When SnO (space group Cmce, No. 64) is calculated with rev-vdW-DF2, the mean electron mass is 0.30 m_e.